Simulation summary

At the harmonic transition-state theory on RPBE//rev-vdW-DF2 level, CH₃CH₂OH* dissociation into CH₃CHOH* + H* on the Ir(111) surface at an acac coverage of 3.1 nm⁻² (1.61 nm² cell, acac: acetylacetonate) (remark: the layer has a lower arrangement that the search missed; the search may have missed a lower arrangement of the layer) shows a log10 of the probability of reaction per impinging gas molecule at 300 °C, provided the layer does not block it of -23.3. According to harmonic transition-state theory on r2SCAN+rVV10//rev-vdW-DF2, CH₃OH* → CH₂OH* + H* on Ru(101̄5) precovered with 2.2 tmm nm⁻² (1.35 nm² cell, tmm: trimethylenemethane) (remark: the same calculation in rev-vdW-DF2 missed its lab check on clean surfaces' barriers; the layer has a lower arrangement that the search missed; the barrier may be far too high, as the path may not begin at the reactant's lowest pose; counts from the reactant's rearranged layer; the top may be too high, as its layer is in a higher form than the reactant's; the search may have missed a lower arrangement of the layer; any barrier to entering the layer is left out) has a log10 of the probability of reaction per impinging gas molecule at 300 °C, provided the layer does not block it of -1.1. At the harmonic transition-state theory on rev-vdW-DF2 level, HCOOH(a) → HCOO(a) + H(a) on the Mo(321) surface with a preadsorbed chlorine density of 7.2 atoms/nm² (1.11 nm² surface supercell) (remark: this method missed its lab check on clean surfaces' barriers; any barrier to entering the layer is left out) shows a log10 of the probability of reaction per impinging gas molecule at 300 °C, provided the layer does not block it of 0.0.